Relaxed structures from a DFT study of an O vacancy holding one H in amorphous Sn-Zn oxide (Sn:Zn = 1:1)

They can include metastable forms and reference structures, such as a clean host or a free molecule. Learned potentials proposed many of the starting structures, and made any amorphous part.

A periodic cell (HO92Sn31Zn31, charge -1), relaxed in r2SCAN:
155
Lattice="12.3863 0 0 0 12.3863 0 0 0 12.3863" pbc="T T T"
O 3.669 10.149 0
Sn 7.607 11.568 0.016
O 6.733 1.242 0.23
Sn 8.097 7.793 0.538
O 1.513 11.383 0.516
Zn 0.17 0.439 0.639
Zn 3.099 1.06 0.607
O 1.836 5.046 0.582
O 8.837 5.91 0.694
Zn 1.824 7.188 0.808
O 6.003 8.629 0.841
O 8.511 9.837 0.824
O 9.114 0.331 1.035
Zn 7.571 4.458 1.004
O 6.062 5.751 1.14
Sn 0.773 3.382 1.24
Zn 3.575 4.153 1.278
O 10.733 8.151 1.324
O 11.628 2.064 1.563
Sn 10.46 10.285 1.606
O 11.183 4.93 1.727
Sn 4.732 7.267 1.796
O 2.759 2.507 1.922
Sn 2.947 10.474 1.876
O 3.023 8.415 1.968
O 6.827 11.581 1.994
O 3.87 12.223 1.954
Sn 7.732 1.322 2.113
O 8.322 3.224 2.233
Zn 10.24 3.324 2.34
Zn 6.797 9.639 2.433
O 3.721 5.607 2.518
O 0.933 6.93 2.522
O 7.73 7.903 2.558
H 0.274 0.214 2.752
Sn 11.332 6.789 2.784
Zn 11.063 0.684 3.22
O 6.071 1.57 3.212
O 1.083 3.877 3.256
O 4.916 10.056 3.338
O 1.714 10.53 3.42
Sn 5.284 12.095 3.385
Zn 1.945 5.623 3.547
O 9.002 0.706 3.643
O 9.526 9.817 3.575
O 5.37 7.393 3.694
Zn 1.513 8.584 3.724
Zn 2.847 2.088 3.813
O 9.696 6.543 3.959
O 10.778 2.545 4.09
O 11.982 8.386 4.12
Zn 4.74 5.406 4.195
Zn 8.481 11.28 4.189
Sn 7.721 6.977 4.333
Zn 1.009 12.067 4.38
O 3.785 0.377 4.598
O 4.234 3.319 4.642
O 12.008 5.589 4.553
O 6.688 11.563 4.759
O 1.137 1.709 4.929
Sn 12.306 3.55 4.88
O 11.389 11.752 4.882
Zn 9.049 2.147 4.984
Zn 5.923 2.356 5.017
O 6.491 5.527 4.977
O 2.935 8.344 4.957
Sn 4.864 8.848 5.059
Sn 10.857 9.669 5.097
O 2.98 5.583 5.247
O 6.975 8.551 5.404
O 7.578 3.148 5.527
Sn 10.665 6.216 5.947
O 9.159 10.712 6.107
O 8.654 6.135 6.189
O 10.758 4.063 6.295
O 10.17 8.191 6.329
Sn 3.507 3.959 6.412
O 4.619 10.396 6.416
Zn 2.72 7.151 6.476
O 1.815 11.99 6.532
O 5.694 1.047 6.629
O 1.126 3.628 6.614
Zn 7.048 11.948 6.554
Sn 3.931 12.369 6.564
Sn 7.307 4.744 6.734
Zn 8.307 8.903 6.721
O 9.235 1.192 6.754
Sn 10.586 12.043 6.817
Sn 1.284 1.533 7.048
O 3.238 1.985 7.008
O 4.537 7.831 7.036
O 11.752 10.259 6.956
O 11.712 1.318 7.186
O 5.443 4.014 7.205
O 12.209 6.366 7.296
O 2.037 8.857 7.675
Sn 10.265 2.745 7.756
O 2.849 5.165 7.848
Zn 1.096 10.632 7.83
O 8.504 3.79 8.097
Zn 5.793 2.245 8.15
Sn 3.928 9.534 8.218
Sn 0.82 4.894 8.312
O 7.246 11.6 8.328
O 7.143 6.116 8.394
Zn 10.404 9.521 8.41
Zn 5.371 6.86 8.471
O 3.761 11.645 8.485
Zn 0.605 7.865 8.611
O 8.498 8.746 8.664
O 10.247 11.502 8.731
O 11.776 3.517 8.927
O 1.441 1.259 9.08
Zn 8.501 0.345 9.195
O 5.579 8.806 9.307
Zn 7.141 10.088 9.398
O 9.668 1.957 9.523
O 4.413 2.478 9.502
O 11.453 8.457 9.542
Zn 3.552 4.212 9.573
O 1.208 6.37 9.601
Zn 3.268 0.797 9.698
Sn 8.351 7.006 9.742
O 6.974 1.989 9.757
O 4.691 5.702 9.809
O 0.847 10.898 9.779
O 1.706 3.852 9.963
Sn 8.379 3.459 10.132
O 3.273 9.241 10.126
O 9.354 5.311 10.253
Zn 11.339 11.46 10.35
Sn 0.394 2.356 10.462
O 8.821 12.083 10.96
O 11.643 0.811 11.225
Zn 1.053 5.41 11.227
O 6.876 7.156 11.182
O 6.439 10.429 11.204
Sn 5.53 2.2 11.257
O 9.304 7.995 11.258
Sn 1.876 10.154 11.293
O 4.147 0.738 11.432
O 6.882 4.078 11.398
Sn 4.983 8.978 11.377
Sn 5.476 5.599 11.582
Sn 11.355 8.316 11.554
O 11.726 6.389 11.737
Zn 9.834 1.265 11.82
O 12.067 3.802 11.777
O 9.359 3.217 11.94
O 11.159 10.263 11.883
O 4.444 3.811 12.008
O 1.02 8.483 11.982
Sn 10.401 4.99 12.123
O 4.139 7.141 12.149
O 1.435 1.915 12.215

A periodic cell (HO92Sn31Zn31, charge -1), relaxed in HSE06:
155
Lattice="12.3863 0 0 0 12.3863 0 0 0 12.3863" pbc="T T T"
Sn 7.611 11.566 0.028
O 6.72 1.248 0.23
Sn 8.079 7.792 0.526
O 1.505 11.358 0.511
Zn 0.172 0.439 0.627
Zn 3.117 1.069 0.616
O 1.815 5.044 0.592
O 8.826 5.921 0.667
Zn 1.8 7.203 0.842
O 6.005 8.619 0.834
O 8.504 9.822 0.826
O 9.092 0.345 1.029
Zn 7.57 4.467 0.99
O 6.051 5.757 1.127
Sn 0.777 3.374 1.24
Zn 3.567 4.16 1.262
O 10.765 8.149 1.336
O 11.636 2.08 1.565
Sn 10.461 10.264 1.618
O 11.153 4.966 1.727
Sn 4.736 7.271 1.789
O 2.747 2.516 1.925
Sn 2.928 10.476 1.861
O 3.036 8.424 1.956
O 6.825 11.579 1.984
O 3.87 12.203 1.963
Sn 7.721 1.327 2.102
O 8.317 3.219 2.209
Zn 10.24 3.34 2.341
Zn 6.802 9.63 2.424
O 3.73 5.614 2.507
O 7.717 7.873 2.543
O 0.932 6.937 2.559
H 0.262 0.214 2.745
Sn 11.334 6.797 2.8
Zn 11.044 0.694 3.221
O 6.074 1.547 3.209
O 1.058 3.884 3.251
O 4.941 10.049 3.352
O 1.721 10.534 3.411
Sn 5.291 12.077 3.384
Zn 1.963 5.605 3.539
O 8.99 0.726 3.632
O 9.508 9.808 3.598
O 5.357 7.398 3.688
Zn 1.507 8.602 3.749
Zn 2.851 2.082 3.818
O 9.7 6.572 3.964
O 10.778 2.559 4.088
O 11.973 8.399 4.132
Zn 4.753 5.416 4.19
Zn 8.503 11.306 4.208
Sn 7.733 6.978 4.324
Zn 0.982 12.061 4.38
O 3.804 0.368 4.598
O 4.234 3.318 4.645
O 11.98 5.577 4.559
O 6.696 11.563 4.756
O 1.131 1.714 4.931
Sn 12.302 3.548 4.881
O 11.373 11.742 4.888
Zn 9.053 2.151 4.991
Zn 5.919 2.339 5.015
O 6.519 5.53 4.956
O 2.951 8.351 4.961
Sn 4.872 8.851 5.056
Sn 10.837 9.663 5.106
O 2.999 5.575 5.256
O 6.975 8.527 5.404
O 7.569 3.142 5.534
Sn 10.665 6.204 5.953
O 9.175 10.7 6.126
O 8.668 6.115 6.174
O 10.76 4.046 6.301
O 10.18 8.175 6.335
Sn 3.522 3.952 6.409
O 4.617 10.394 6.414
Zn 2.75 7.155 6.471
O 1.817 12.004 6.54
O 5.671 1.035 6.64
O 1.107 3.622 6.609
Zn 7.002 11.923 6.564
Sn 3.916 12.364 6.557
Sn 7.319 4.742 6.722
Zn 8.314 8.875 6.724
O 9.264 1.195 6.752
Sn 10.593 12.036 6.824
Sn 1.28 1.54 7.047
O 3.228 1.988 6.991
O 4.546 7.847 7.049
O 11.751 10.259 6.951
O 11.721 1.302 7.199
O 5.454 4.024 7.186
O 12.193 6.334 7.303
O 2.047 8.861 7.69
Sn 10.274 2.737 7.759
O 2.84 5.121 7.845
Zn 1.096 10.627 7.833
Zn 5.793 2.257 8.146
O 8.511 3.792 8.091
Sn 3.929 9.537 8.22
Sn 0.818 4.872 8.308
O 7.263 11.582 8.329
O 7.163 6.13 8.377
Zn 10.401 9.52 8.412
Zn 5.391 6.872 8.486
O 3.761 11.64 8.469
Zn 0.598 7.84 8.61
O 8.499 8.727 8.675
O 10.264 11.503 8.733
O 11.785 3.501 8.927
O 1.446 1.284 9.078
Zn 8.512 0.337 9.194
O 5.567 8.819 9.323
Zn 7.144 10.086 9.42
O 9.655 1.968 9.515
O 4.421 2.486 9.502
Zn 3.548 4.215 9.578
O 1.205 6.344 9.585
O 11.474 8.485 9.553
Zn 3.277 0.806 9.688
Sn 8.351 7 9.749
O 6.973 2.013 9.759
O 4.7 5.702 9.812
O 0.87 10.911 9.793
O 1.698 3.851 9.974
Sn 8.38 3.471 10.121
O 3.28 9.262 10.128
O 9.351 5.318 10.243
Zn 11.364 11.458 10.356
Sn 0.399 2.361 10.469
O 8.799 12.086 10.967
O 11.641 0.827 11.218
Sn 5.539 2.212 11.249
Zn 1.026 5.4 11.226
O 6.886 7.15 11.177
O 6.437 10.426 11.228
O 9.302 7.989 11.262
Sn 1.87 10.135 11.293
O 4.15 0.772 11.431
O 6.887 4.093 11.38
Sn 4.973 8.992 11.382
Sn 5.484 5.607 11.575
Sn 11.346 8.318 11.554
O 11.705 6.393 11.716
Zn 9.821 1.27 11.81
O 12.061 3.804 11.787
O 9.363 3.237 11.918
O 11.153 10.251 11.886
O 4.468 3.819 12.008
O 1.015 8.473 11.975
Sn 10.396 4.999 12.124
O 4.166 7.157 12.137
O 1.43 1.915 12.22
O 3.657 10.149 12.383

A periodic cell (HO92Sn31Zn31, charge +1), relaxed in r2SCAN:
155
Lattice="12.3863 0 0 0 12.3863 0 0 0 12.3863" pbc="T T T"
O 6.785 1.308 0.245
Zn 0.267 0.309 0.516
Sn 8.066 7.832 0.511
O 1.458 11.206 0.513
Zn 3.193 1.132 0.636
O 1.756 5.003 0.688
O 8.813 5.94 0.667
O 5.994 8.668 0.807
O 8.516 9.911 0.762
Zn 7.525 4.498 0.913
Zn 1.755 7.171 0.868
O 9.177 0.637 0.994
O 6.047 5.822 1.127
Zn 3.531 4.191 1.274
O 10.789 8.165 1.318
Sn 0.774 3.235 1.365
H 9.848 0.197 1.545
Sn 10.5 10.232 1.535
O 11.132 4.929 1.822
Sn 4.701 7.309 1.759
Sn 2.923 10.475 1.846
O 12.137 1.531 1.93
O 2.99 8.431 1.943
O 3.86 12.214 1.943
O 2.773 2.532 1.977
O 6.878 11.672 1.954
Sn 7.669 1.482 2.137
O 8.135 3.399 2.315
Zn 6.784 9.717 2.385
O 3.714 5.649 2.52
O 7.792 8.048 2.513
O 0.907 6.974 2.6
Sn 11.294 6.814 2.816
Zn 9.715 4.234 3.039
O 6.002 1.591 3.23
O 1.076 3.92 3.334
O 4.933 10.061 3.299
Zn 11.089 0.937 3.431
O 1.617 10.602 3.363
Sn 5.264 12.103 3.384
O 9.577 9.885 3.497
O 8.973 0.792 3.594
Zn 1.968 5.652 3.551
O 9.461 6.184 3.624
O 5.428 7.404 3.633
Zn 1.439 8.649 3.734
Zn 2.833 2.096 3.868
O 10.665 2.811 4.1
Zn 8.506 11.34 4.121
Zn 4.72 5.39 4.188
Sn 7.614 6.953 4.156
O 11.881 8.384 4.164
O 3.752 0.35 4.607
O 11.868 5.642 4.578
Zn 1.133 11.962 4.631
O 4.223 3.353 4.657
O 6.7 11.53 4.701
O 11.483 11.922 4.796
O 1.092 1.696 4.939
Sn 12.307 3.594 4.939
O 2.959 8.417 4.869
Zn 9.019 2.099 5.05
Zn 5.913 2.372 5.044
O 6.459 5.555 5
Sn 4.908 8.853 5.038
Sn 10.757 9.706 5.115
O 2.969 5.627 5.294
O 7.012 8.472 5.397
O 7.587 3.204 5.453
O 9.234 10.88 5.997
O 8.733 6.132 6.109
Sn 10.763 6.236 6.133
Sn 3.535 3.985 6.441
O 10.84 4.13 6.43
Zn 2.67 7.257 6.395
O 10.165 8.192 6.403
O 4.669 10.406 6.398
Zn 7.062 11.784 6.516
O 5.756 1.025 6.602
O 1.153 3.642 6.645
O 1.845 11.996 6.569
Sn 3.986 12.383 6.581
Sn 7.331 4.75 6.7
O 9.295 1.281 6.804
Sn 10.632 12.111 6.797
Zn 8.133 8.029 6.896
O 11.774 10.323 6.858
O 3.277 1.984 6.981
O 4.526 7.836 6.987
Sn 1.325 1.558 7.083
O 5.489 3.999 7.202
O 11.758 1.352 7.26
O 12.371 6.394 7.328
O 2.047 8.859 7.632
Sn 10.315 2.785 7.834
Zn 1.09 10.614 7.825
O 2.892 5.084 7.94
Zn 5.823 2.217 8.14
O 8.511 3.83 8.098
O 7.216 6.338 8.195
Sn 3.946 9.537 8.186
Zn 10.359 9.496 8.308
O 7.242 11.619 8.316
Sn 0.886 4.892 8.4
Zn 5.34 6.852 8.43
O 3.796 11.635 8.486
Zn 0.68 7.879 8.677
O 8.51 8.705 8.685
O 10.256 11.491 8.701
O 11.821 3.537 9.027
O 1.517 1.294 9.108
Zn 8.521 0.32 9.18
O 5.584 8.797 9.265
Zn 7.145 10.064 9.318
O 4.434 2.451 9.495
O 11.445 8.452 9.482
O 9.661 1.977 9.563
Zn 3.578 4.175 9.632
Zn 3.325 0.759 9.736
O 1.255 6.382 9.679
O 6.991 1.999 9.761
O 4.81 5.633 9.753
Sn 8.355 6.999 9.793
O 0.871 10.864 9.761
Sn 8.352 3.492 10.13
O 1.722 3.886 10.108
O 3.273 9.186 10.079
O 9.33 5.311 10.262
Zn 11.367 11.401 10.307
Sn 0.464 2.342 10.524
O 8.807 12.137 11.004
O 6.421 10.449 11.133
O 11.684 0.771 11.189
Sn 5.55 2.244 11.248
O 6.857 7.181 11.167
Zn 1.079 5.415 11.317
O 9.309 8.013 11.274
Sn 4.984 8.988 11.33
Sn 1.876 10.058 11.265
O 6.838 4.1 11.385
O 4.231 0.742 11.47
Sn 11.361 8.244 11.492
Zn 9.88 1.349 11.619
Sn 5.439 5.631 11.581
O 11.69 6.294 11.707
O 11.204 10.2 11.846
O 1.015 8.376 11.928
O 9.281 3.23 11.957
O 12.001 3.598 11.997
O 4.411 3.841 12.003
O 4.121 7.161 12.109
O 1.511 1.849 12.226
Sn 10.399 4.914 12.241
O 3.67 10.146 12.343
Sn 7.518 11.596 12.356

A periodic cell (HO92Sn31Zn31, charge +1), relaxed in HSE06:
155
Lattice="12.3863 0 0 0 12.3863 0 0 0 12.3863" pbc="T T T"
O 6.778 1.315 0.245
Zn 0.26 0.306 0.512
Sn 8.056 7.835 0.495
O 1.451 11.193 0.51
Zn 3.209 1.127 0.642
O 8.803 5.951 0.643
O 1.748 4.998 0.696
O 5.987 8.664 0.795
O 8.504 9.904 0.753
Zn 7.522 4.509 0.9
Zn 1.735 7.187 0.895
O 9.161 0.645 0.991
O 6.037 5.829 1.115
Zn 3.53 4.199 1.262
O 10.804 8.173 1.333
Sn 0.799 3.216 1.359
H 9.818 0.186 1.535
Sn 10.485 10.227 1.541
O 11.099 4.983 1.824
Sn 4.706 7.313 1.753
Sn 2.903 10.476 1.837
O 12.156 1.537 1.929
O 3.005 8.442 1.938
O 6.876 11.674 1.939
O 2.775 2.535 1.977
O 3.864 12.189 1.952
Sn 7.662 1.488 2.128
O 8.134 3.396 2.294
Zn 6.782 9.716 2.366
O 3.724 5.658 2.514
O 7.775 8.033 2.488
O 0.901 6.979 2.627
Sn 11.288 6.831 2.832
Zn 9.705 4.255 3.036
O 6.007 1.571 3.223
O 1.05 3.924 3.322
O 4.962 10.056 3.32
Zn 11.081 0.954 3.421
O 1.629 10.602 3.365
Sn 5.275 12.089 3.385
Zn 1.978 5.636 3.538
O 9.566 9.877 3.516
O 8.967 0.81 3.579
O 9.448 6.217 3.639
O 5.426 7.409 3.628
Zn 1.439 8.657 3.753
Zn 2.84 2.091 3.874
O 10.665 2.829 4.095
Sn 7.604 6.967 4.137
Zn 8.529 11.365 4.138
Zn 4.732 5.394 4.187
O 11.873 8.393 4.169
O 3.775 0.345 4.608
O 11.841 5.635 4.585
Zn 1.107 11.954 4.64
O 4.225 3.351 4.664
O 6.712 11.546 4.699
O 11.473 11.938 4.796
O 1.09 1.709 4.942
Sn 12.305 3.593 4.935
O 2.976 8.415 4.873
Zn 9.028 2.109 5.049
Zn 5.908 2.353 5.041
O 6.493 5.551 4.979
Sn 4.914 8.857 5.039
Sn 10.735 9.685 5.127
O 2.986 5.614 5.299
O 7.008 8.449 5.4
O 7.577 3.187 5.465
O 9.255 10.877 6.005
O 8.751 6.102 6.135
Sn 10.758 6.209 6.146
Sn 3.545 3.978 6.441
O 10.845 4.104 6.432
Zn 2.705 7.254 6.395
O 10.17 8.167 6.402
O 4.662 10.404 6.398
Zn 7.036 11.787 6.525
O 5.733 1.016 6.617
O 1.135 3.636 6.642
O 1.844 12.008 6.568
Sn 3.973 12.379 6.574
Sn 7.341 4.74 6.691
O 9.327 1.278 6.792
O 11.777 10.32 6.835
Sn 10.649 12.104 6.79
Zn 8.138 7.984 6.901
O 3.267 1.985 6.967
O 4.537 7.853 7
Sn 1.322 1.566 7.081
O 5.495 4.012 7.188
O 11.769 1.332 7.277
O 12.342 6.357 7.347
O 2.056 8.857 7.648
Sn 10.323 2.769 7.834
Zn 1.089 10.607 7.826
O 2.877 5.047 7.934
Zn 5.824 2.231 8.14
O 8.518 3.822 8.091
O 7.222 6.331 8.198
Sn 3.944 9.541 8.189
Zn 10.351 9.491 8.311
O 7.265 11.601 8.316
Sn 0.881 4.867 8.4
Zn 5.357 6.862 8.445
O 3.792 11.631 8.469
Zn 0.674 7.849 8.681
O 8.508 8.682 8.692
O 10.28 11.486 8.692
O 11.828 3.516 9.028
O 1.522 1.315 9.105
Zn 8.544 0.301 9.178
O 5.568 8.81 9.283
Zn 7.14 10.059 9.333
O 4.443 2.464 9.497
O 11.463 8.479 9.493
O 9.65 1.982 9.554
Zn 3.572 4.181 9.639
Zn 3.335 0.773 9.726
O 1.246 6.349 9.67
O 6.99 2.027 9.766
O 4.794 5.649 9.764
Sn 8.354 6.993 9.799
O 0.891 10.871 9.772
Sn 8.358 3.504 10.119
O 1.714 3.878 10.114
O 3.275 9.212 10.084
O 9.327 5.318 10.245
Zn 11.389 11.4 10.31
Sn 0.469 2.341 10.53
O 8.788 12.142 11.013
O 11.683 0.787 11.184
Sn 5.561 2.261 11.241
O 6.868 7.178 11.164
O 6.409 10.454 11.152
Zn 1.047 5.395 11.32
O 9.309 8.008 11.276
Sn 4.968 9.004 11.338
Sn 1.866 10.044 11.268
O 6.847 4.117 11.367
O 4.241 0.776 11.466
Sn 11.352 8.25 11.492
Zn 9.87 1.354 11.613
Sn 5.447 5.643 11.575
O 11.669 6.303 11.696
O 11.198 10.192 11.849
O 9.297 3.253 11.932
O 1.008 8.37 11.924
O 12.009 3.608 12.015
O 4.44 3.85 12.006
O 4.143 7.176 12.103
O 1.512 1.845 12.227
Sn 10.399 4.926 12.252
O 3.651 10.147 12.344
Sn 7.51 11.599 12.359

A periodic cell (HO92Sn31Zn31, charge +1), relaxed in r2SCAN:
155
Lattice="12.3863 0 0 0 12.3863 0 0 0 12.3863" pbc="T T T"
Sn 7.605 11.597 0.024
O 6.756 1.286 0.238
Zn 0.314 0.261 0.488
Zn 3.209 1.147 0.601
O 1.783 4.949 0.636
Sn 8.121 7.803 0.553
O 1.51 11.13 0.558
O 8.797 5.899 0.692
Zn 1.84 7.094 0.782
O 6.017 8.629 0.85
O 8.534 9.864 0.813
Zn 7.496 4.452 0.909
O 9.137 0.373 1.081
O 6.02 5.765 1.116
Sn 0.796 3.193 1.332
Zn 3.562 4.186 1.268
O 10.709 8.135 1.293
Sn 10.488 10.293 1.531
O 11.123 4.919 1.803
Sn 4.731 7.276 1.785
Sn 3.112 10.451 1.804
O 12.198 1.468 1.924
O 2.791 2.525 1.949
O 3.847 12.262 1.945
O 2.972 8.442 1.975
O 6.807 11.592 1.979
Sn 7.738 1.423 2.102
O 8.155 3.358 2.297
Zn 6.835 9.674 2.403
O 3.707 5.636 2.529
O 0.941 6.875 2.504
O 7.762 7.955 2.583
H 0.764 10.798 2.668
Sn 11.33 6.798 2.763
Zn 9.706 4.239 3.007
Zn 10.866 0.88 3.174
O 6.063 1.589 3.22
O 1.073 3.856 3.304
O 4.808 10.111 3.275
O 1.524 10.719 3.276
Sn 5.276 12.135 3.377
Zn 1.949 5.574 3.547
O 9.571 9.918 3.473
Zn 1.557 8.474 3.621
O 8.925 0.763 3.68
O 9.555 6.179 3.715
O 5.343 7.443 3.684
Zn 2.825 2.102 3.844
O 11.996 8.484 3.943
O 10.642 2.772 4.014
Zn 8.452 11.303 4.145
Zn 4.716 5.457 4.216
Sn 7.716 6.965 4.324
O 3.73 0.351 4.595
O 4.193 3.369 4.648
O 11.951 5.639 4.565
O 6.649 11.485 4.73
Zn 1.04 12.086 4.697
O 11.425 11.856 4.759
O 1.091 1.7 4.942
Sn 12.268 3.548 4.889
O 2.903 8.571 4.925
Zn 9.015 2.152 5.046
Zn 5.909 2.426 5.001
O 6.445 5.592 5.029
Sn 4.888 8.903 5.044
Sn 10.879 9.726 5.005
O 2.949 5.671 5.286
O 6.999 8.571 5.378
O 7.566 3.222 5.49
Sn 10.694 6.185 6.042
O 9.208 10.724 6.025
O 8.684 6.129 6.144
O 10.164 8.163 6.085
O 10.78 4.063 6.343
Sn 3.501 4 6.428
Zn 2.663 7.298 6.388
O 4.656 10.434 6.413
Zn 6.989 11.903 6.526
Sn 3.94 0.014 6.575
O 5.706 1.06 6.597
O 1.109 3.644 6.613
O 1.805 12.006 6.574
Sn 7.302 4.771 6.748
Zn 8.356 8.913 6.683
O 9.247 1.212 6.769
Sn 10.588 12.059 6.789
O 11.757 10.288 6.867
O 3.238 1.995 6.988
O 4.516 7.855 6.981
Sn 1.286 1.583 7.102
O 11.718 1.323 7.188
O 5.441 4.019 7.199
O 12.222 6.369 7.349
O 2.033 8.86 7.657
Sn 10.278 2.742 7.798
O 2.837 5.086 7.92
Zn 1.074 10.615 7.852
Zn 5.787 2.257 8.136
O 8.514 3.797 8.09
Sn 3.948 9.544 8.2
O 7.324 11.576 8.279
Sn 0.826 4.887 8.366
O 7.131 6.14 8.364
Zn 5.339 6.859 8.424
Zn 10.407 9.561 8.467
O 3.762 11.644 8.483
O 8.552 8.72 8.619
Zn 0.658 7.855 8.657
O 10.29 11.511 8.714
O 11.791 3.502 8.977
O 1.46 1.261 9.107
Zn 8.492 0.358 9.205
O 5.62 8.824 9.243
Zn 7.189 10.083 9.372
O 4.409 2.47 9.497
O 11.461 8.432 9.521
O 9.671 1.959 9.552
Zn 3.537 4.192 9.625
Zn 3.287 0.776 9.729
O 6.981 1.983 9.735
O 1.211 6.356 9.659
Sn 8.336 6.994 9.74
O 4.659 5.731 9.79
O 0.879 10.853 9.8
Sn 8.369 3.467 10.126
O 1.675 3.857 10.065
O 3.307 9.135 10.088
O 9.321 5.3 10.285
Zn 11.364 11.429 10.351
Sn 0.408 2.328 10.51
O 8.834 12.094 10.974
O 11.649 0.773 11.235
Sn 5.548 2.222 11.236
O 6.827 7.203 11.165
O 9.289 7.991 11.246
O 6.501 10.41 11.184
Zn 1.043 5.371 11.288
Sn 5.069 8.936 11.324
Sn 1.912 10.01 11.269
O 4.218 0.72 11.436
O 6.835 4.092 11.352
Sn 11.349 8.226 11.53
Sn 5.429 5.618 11.562
O 11.683 6.276 11.724
Zn 9.836 1.261 11.811
O 1.016 8.355 11.941
O 11.177 10.194 11.854
O 9.274 3.186 11.969
O 11.991 3.586 11.987
O 4.412 3.819 11.987
O 1.511 1.822 12.188
Sn 10.377 4.893 12.225
O 4.097 7.152 12.17
O 3.749 10.123 12.309

A periodic cell (HO92Sn31Zn31, charge +1), relaxed in HSE06:
155
Lattice="12.3863 0 0 0 12.3863 0 0 0 12.3863" pbc="T T T"
Sn 7.612 11.598 0.038
O 6.742 1.298 0.24
Zn 0.306 0.26 0.486
Sn 8.1 7.805 0.534
Zn 3.215 1.141 0.607
O 1.768 4.955 0.648
O 1.514 11.125 0.56
O 8.79 5.914 0.662
Zn 1.8 7.106 0.822
O 6.016 8.625 0.837
O 8.537 9.855 0.818
Zn 7.496 4.467 0.894
O 9.111 0.397 1.075
O 6.013 5.776 1.1
Zn 3.556 4.192 1.248
Sn 0.807 3.183 1.328
O 10.748 8.136 1.306
Sn 10.495 10.269 1.554
O 11.102 4.959 1.797
Sn 4.732 7.281 1.772
Sn 3.105 10.449 1.807
O 12.198 1.479 1.917
O 2.782 2.533 1.948
O 2.977 8.445 1.969
O 6.799 11.587 1.967
O 3.844 12.248 1.958
Sn 7.726 1.436 2.092
O 8.152 3.36 2.277
Zn 6.837 9.668 2.388
O 3.717 5.644 2.515
O 0.933 6.881 2.55
O 7.738 7.933 2.56
H 0.76 10.79 2.669
Sn 11.322 6.805 2.782
Zn 9.703 4.25 2.999
Zn 10.852 0.893 3.157
O 6.068 1.567 3.22
O 1.041 3.861 3.296
O 4.803 10.11 3.279
O 1.52 10.713 3.272
Sn 5.285 12.12 3.375
Zn 1.967 5.553 3.536
O 9.551 9.894 3.503
Zn 1.543 8.492 3.643
O 8.915 0.779 3.665
O 9.538 6.203 3.689
O 5.329 7.453 3.673
Zn 2.831 2.093 3.847
O 10.639 2.785 4.013
O 11.978 8.482 3.972
Zn 4.725 5.468 4.21
Zn 8.475 11.325 4.163
Sn 7.72 6.967 4.303
O 3.752 0.348 4.594
O 11.909 5.627 4.575
O 4.194 3.365 4.651
O 6.654 11.473 4.721
Zn 1.006 12.082 4.712
O 11.404 11.844 4.771
O 1.081 1.702 4.941
Sn 12.26 3.547 4.89
O 2.915 8.561 4.927
Zn 5.908 2.415 5
O 6.471 5.592 5.004
Sn 4.889 8.906 5.038
Sn 10.858 9.716 5.024
Zn 9.021 2.153 5.051
O 2.968 5.655 5.292
O 6.997 8.548 5.371
O 7.563 3.215 5.497
O 9.219 10.712 6.046
O 8.7 6.112 6.12
Sn 10.697 6.171 6.067
O 10.181 8.149 6.122
Sn 3.518 3.99 6.425
O 10.78 4.044 6.352
Zn 2.696 7.296 6.389
O 4.649 10.432 6.406
Zn 6.95 11.883 6.532
Sn 3.926 0.011 6.565
O 5.687 1.047 6.606
O 1.088 3.633 6.609
O 1.804 12.017 6.574
Sn 7.316 4.772 6.734
Zn 8.356 8.876 6.684
O 9.275 1.21 6.767
Sn 10.592 12.048 6.801
O 11.762 10.291 6.862
O 3.227 1.995 6.969
O 4.529 7.874 6.99
Sn 1.281 1.588 7.099
O 11.725 1.303 7.203
O 5.454 4.028 7.177
O 12.21 6.333 7.366
O 2.046 8.861 7.676
Sn 10.287 2.731 7.802
O 2.827 5.041 7.913
Zn 1.078 10.611 7.861
Zn 5.792 2.269 8.131
O 8.522 3.798 8.082
Sn 3.95 9.55 8.201
O 7.157 6.155 8.342
O 7.336 11.559 8.275
Sn 0.828 4.859 8.366
Zn 5.366 6.874 8.435
Zn 10.405 9.546 8.46
O 3.761 11.642 8.461
O 8.551 8.702 8.63
Zn 0.661 7.829 8.67
O 10.302 11.5 8.717
O 11.801 3.481 8.979
O 1.465 1.282 9.102
Zn 8.492 0.354 9.205
O 5.606 8.838 9.261
Zn 7.19 10.084 9.392
O 9.658 1.969 9.543
O 4.421 2.48 9.494
O 11.484 8.457 9.536
Zn 3.536 4.197 9.632
O 1.217 6.323 9.646
Zn 3.299 0.788 9.716
O 6.983 2.007 9.738
Sn 8.339 6.989 9.746
O 4.674 5.73 9.786
O 0.901 10.861 9.82
Sn 8.373 3.482 10.114
O 1.671 3.848 10.073
O 3.315 9.177 10.095
O 9.321 5.309 10.267
Zn 11.385 11.425 10.357
Sn 0.414 2.327 10.517
O 8.81 12.103 10.981
O 11.649 0.787 11.228
Sn 5.557 2.237 11.228
O 6.845 7.198 11.157
O 6.5 10.411 11.207
O 6.842 4.107 11.334
Zn 1.016 5.353 11.289
O 9.29 7.988 11.251
Sn 5.056 8.958 11.33
Sn 1.908 10.002 11.281
O 4.222 0.755 11.433
Sn 11.343 8.234 11.533
Sn 5.441 5.631 11.551
O 11.666 6.285 11.705
Zn 9.824 1.268 11.799
O 9.288 3.212 11.944
O 1.014 8.35 11.936
O 11.174 10.187 11.863
O 11.998 3.595 11.998
O 4.437 3.833 11.981
O 4.131 7.175 12.15
O 1.507 1.822 12.192
Sn 10.377 4.908 12.227
O 3.739 10.124 12.32
